DFT results

We ran PBE0@PBE on the (11-20) surface plane of CuPt-ordered GaP0.5As0.5 (8.0 Å thin film) and found that its calculated energy gap is 2.49 eV. Measurements on bulk GaP0.5As0.5 (alloy, F-43m) find a band gap of 2.05 eV.
We ran RPBE on Si2CGe (#160) and found that its calculated energy gap is 0.00 eV.